Simulation summary

MgSi10N14 (space group No. 11)
functional: DFT (r2SCAN)
V/N: 11.1 Å³ per atom

Cd2LuNaTe4 (space group No. 164)
functional: DFT (r2SCAN)
V/N: 33.1 Å³ per atom

Mn2LaKO6 (space group No. 225)
functional: r²SCAN+U
V/N: 10.9 Å³ per atom

GaTh3N5 (space group Pnma), no spin
functional: r²SCANh
V/N: 14.6 Å³ per atom

HfDyN2I (space group No. 156)
functional: DFT (r2SCAN)
V/N: 19.2 Å³ per atom

GaCoFe (space group No. 164)
functional: DFT (r2SCAN)
V/N: 12.0 Å³ per atom

TcMo2Si (space group No. 131)
functional: DFT (r2SCAN)
V/N: 14.3 Å³ per atom

BiCdIr (space group No. 216)
functional: r²SCAN+rVV10
V/N: 22.4 Å³ per atom

GaAlGeSiAs2 (space group P3m1)
functional: DFT (r2SCAN)
V/N: 22.3 Å³ per atom

InPd2Sb (space group No. 123)
functional: DFT-PBEsol
V/N: 18.1 Å³ per atom

Pd6Ca2P (space group No. 225)
functional: DFT-PBEsol
V/N: 16.9 Å³ per atom

germanium ditelluride (space group No. 122)
functional: DFT (r2SCAN)
V/N: 36.0 Å³ per atom